Computed values

PBEsol+SOC predicts that a Ti-for-Mn substitution in MgMn₂O₄ (magnesium manganite) (Fddd, orthorhombic) (1 in 8) has a net spin magnetic moment per cell of 3.001 μ_B, a highest spin moment of any atom of 4.211 μ_B and a maximum absolute local orbital moment of 0.003 μ_B. HSE06 predicts that a Sn-for-Al substitution (site 1 of 3) in Al₆Fe (Cmcm, orthorhombic) (1 in 24) has a ΔE_sub of 1.2 eV. rVV10 predicts that a freestanding sheet of HgCdTe₂ (P2₁/c, monoclinic) (2 layers) (remark: doubtful) has a hole effective mass (harmonic mean over directions) of 0.246 m_e. r2SCAN gives a Te-for-P substitution (6-fold site) in In₂PSb (P1̄, triclinic) (1 in 9) a ΔE_sub of -0.4 eV. vdW-DF-cx gives In₃Si₃PTe₈ (P1, triclinic) (middle pair) (remark: doubtful: it includes the strain energy of another functional's geometry) a pair interaction energy (negative = attractive) of 0.116 eV. HSE03 gives the (100) surface plane of ScBa₂O₄ (I4/mmm, tetragonal) (6.2 Å film) (remark: doubtful: it includes the strain energy of another functional's geometry) a surface formation energy of 0.8 J m-2. HSE06+D3 predicts that a freestanding sheet of Ga₅InSe₅S (Cm, monoclinic) (1 layer) has a cleaving energy of 0.2 J m-2. HSE06 predicts that the (101) surface of Mg2Pt4Pd2B (I4/mmm) (18.6 Å film) has a calculated E_gap of 0.0 eV. r2SCAN gives a neutral Ta vacancy (next to 4 Ta and 4 Ti) in TiTa3 (P4/mmm) (32-atom cell, Ti-rich) a formation energy E_f of 2.6 eV. HISS predicts that Ca₆S₅ (C2/m, monoclinic) has a calculated E_gap of 1.1 eV. LDA predicts that a Cd-for-In substitution (4-fold site) in In₅S₈ (I4̄m2, tetragonal) (1 in 10) has a density of electronic states g(E) within roughly 0.4 eV on either side of the Fermi level of 0.773 states/eV per atom. MACE-MPA-0 (machine-learned potential) predicts that a neutral Ga vacancy (next to 5 Ga, 2 La and 5 Zn) in Ga₇Zn₅La (C2, monoclinic) (26-atom cell, from the pure elements) has a formation energy E_f of 0.1 eV. HISS gives the (110) surface plane of NaKRbSb (F4̄3m, cubic) (11.5 Å film) a calculated E_gap of 1.0 eV. PBEsol+DMFT predicts that a neutral Zn vacancy (site 1 of 4) in Zn₈Ti₃Zr (P3m1, trigonal) (36-atom cell) has a largest local d moment surviving at long times in the paramagnet of 1.034 μ_B and a maximum instantaneous local moment of a d shell of 1.943 μ_B. HSE06 predicts that beta-TaNO (P2₁/c, monoclinic) has a shortest nearest-neighbor distance of 2.008 Å. r2SCAN gives InAl₄AgSe₈ (P4̄2m, tetragonal) a hole effective mass (harmonic mean over directions) of 0.885 m_e, a GH of 18.23 GPa, a Hill Young's modulus EH of 47.17 GPa, a C11 of 63.44 GPa, a C12 of 45.19 GPa and a C13 of 24.40 GPa.